Computed values

According to PET-MAD-S 1.6+D3(BJ) (machine-learned potential), V(N)[0] (site 2 of 4) in alpha-germanium(IV) nitride (28-atom cell, Ge-rich) has a defect formation energy of 2.6 eV.
At the MS2 level, Sn3GeSSe7 (Pm) shows a calculated band gap of 0.3 eV.
According to DFT (PBEsol), the (11-20) surface of CdInAlO4 (R3m) (8.3 Å film) has an ionization energy of 5.9 eV.
At the WC level, rhombohedral CuAl(11-20) surface (R-3m, No. 166) (5.5 Å film) (remark: doubtful) shows a density of states within about 0.2 eV of the Fermi level of 0.413 states/eV per atom.
According to DFT (PBEsol), cubic LiZn(110) surface (Pm-3m, No. 221) (10.7 Å film) has a surface energy of 0.8 J/m2.
According to MACE-MPA-0 (machine-learned potential), rhombohedral Mg2SSe(11-20) surface (R-3m, No. 166) (9.4 Å film) has a surface energy of 0.7 J/m2.
At the rev-vdW-DF2 level, a 2D sheet of orthorhombic SnGeS2 (Pmc2_1, No. 26) (1 layer) shows a mean distance to the nearest neighbour of 2.482 Å, a height between the outermost atoms of 2.791 Å, a lattice constant a of 3.862 Å and a lattice constant b of 4.278 Å.
According to DFT-LDA, the (110) surface of ZrSi2 (Cmcm) (14.3 Å film) has a density of states within about 0.2 eV of the Fermi level of 0.352 states/eV per atom.
According to DFT (PBEsol), rhombohedral NaBiSSe (R3m, No. 160) has a lowest optical phonon at the zone centre (negative if imaginary) of 83.32 cm⁻¹.
At the PBE+D3(BJ) level, Zr(Ti) (site 2 of 2) in trigonal LiTi3S6 (P-3m1, No. 164) (1 in 9) shows a lattice constant a of 3.391 Å, a lattice constant c of 17.20 Å, a mean distance from the doped site to its 6 nearest neighbours of 2.526 Å and a change in volume per atom of 1.944 %.
At the DFT (r2SCAN) level, monoclinic AlGaAs2(010) surface (Cm, No. 8) (9.9 Å film) shows an electron affinity of 3.8 eV.
According to DFT (PBEsol), C(N) (site 3 of 4) in tetragonal Al2Sc5N7 (I-4m2, No. 119) (14.3% C) has a net spin moment of the cell of 0.959 μB and a largest spin moment on one atom of 0.361 μB.
At the DFT (PBEsol) level, V(Sb)[0] (site 1 of 3) in a sheet of Sb3GaSe4Te2 (20-atom cell) shows a calculated gap between filled and empty levels of 0.000 eV.
According to PW91, orthorhombic titanium monosilicide (Cmmm, No. 65) has a density of states within about 0.4 eV of the Fermi level of 0.585 states/eV per atom.
According to DFT (PBEsol), a (010)-oriented film of CoCuSi2 (about 11 Å thick (on the ordered crystal's own axes), with Au for the outermost Cu) has a mean distance to the nearest neighbour of 2.297 Å, a height between the outermost atoms of 10.51 Å and a distance from a replaced site to the nearest atom of the rest of the film of 2.456 Å.
At the DFT (PBEsol) level, the (10-10) surface of delta-AuSn (P63/mmc) (7.5 Å film) (remark: doubtful) shows a density of states within about 0.2 eV of the Fermi level of 0.576 states/eV per atom.
According to DFT-LDA, monoclinic HZO(001) surface (P2_1/c, No. 14) (5.4 Å film) has an ionization energy of 7.0 eV.
At the PW91 level, a (11-20) film of MgSe (about 8 Å thick) shows an ionization energy of 6.4 eV.
At the PW91 level, a (001)-oriented film of strontium telluride (about 13 Å thick, with Ca for the outermost Sr) shows an ionization energy of 4.4 eV.
At the DFT (PBE) level, tetragonal LiBaGaP2(100) surface (I-4m2, No. 119) (7.9 Å film) (remark: doubtful: it includes the strain energy of another functional's geometry) shows a surface energy of 0.7 J/m2.
According to DFT (PBEsol), the (110) surface of tetragonal BaO2 (I4/mmm) (13.3 Å film) has a calculated band gap of 2.2 eV.
According to DFT (PBEsol), the (100) surface of Ti2Mo2CN (Imm2) (8.4 Å film) has a calculated band gap of 0.0 eV.
At the DFT (PBEsol) level, Si substituting for Al in Sc4InAl2GaN8 (P2/m) (1 in 4) (remark: doubtful: the cells may differ in a second way, such as a distortion that only some of them made, so their differences needn't come from the stated change) shows a mean distance from the doped site to its 6 nearest neighbours of 2.035 Å.
At the MACE-MPA-0 (machine-learned potential) level, Co(Ir)[0] in rhombohedral IrCo (R-3m, No. 166) (under -1.5% of biaxial strain in the (0001) plane ({111} on the underlying cubic axes), 32-atom cell, Ir-rich) (remark: not the ground state) shows a defect formation energy of -0.3 eV.
According to DFT (PBEsol), WC-type niobium mononitride(11-20) surface (8.9 Å film) (remark: doubtful: it includes the strain energy of another functional's geometry) has a surface energy of 3.2 J/m2.
At the DFT (PBEsol) level, O substituting for F in ScHF2 (P4/mmm) (12.5% O) shows a calculated widest gap near the Fermi level of 2.804 eV and a calculated gap between filled and empty levels of 0.000 eV.
At the DFT (PBE) level, the (110) surface of L10 FePd (P4/mmm) (15.3 Å film) shows a mean distance to the nearest neighbour of 2.638 Å, a distance between the film's outermost nuclei of 13.45 Å and a shortest distance between two atoms of 2.565 Å.
At the DFT (PBEsol) level, cubic perovskite yttrium orthoaluminate shows a lattice constant a of 3.679 Å, a density of 5.465 g/cm³, a mean distance to the nearest neighbour of 1.992 Å and a mean distance from Y to its 12 nearest neighbours of 2.602 Å. In the lab, YAlO3 (perovskite, Pnma) shows a density of 5.37 g/cm³ (single crystal).
At the PET-OMat-S (machine-learned potential) level, orthorhombic Ti3Nb2N5 (Immm, No. 71) shows an energy of formation of -1.4 eV/atom.
According to DFT (PBE), trigonal In2GaAlN4(11-20) surface (P3m1, No. 156) (5.1 Å film) has an ionization energy of 5.2 eV.
According to DFT (PBEsol), Ge(Al) in orthorhombic ZnAl2 (Immm, No. 71) (1 in 18) has a density of states within about 0.4 eV of the Fermi level of 0.340 states/eV per atom.
According to MACE-MPA-0 (machine-learned potential), Te(Se) in tetragonal thorium oxyselenide (P4/nmm, No. 129) (1 in 8) has a substitution energy of 1.1 eV.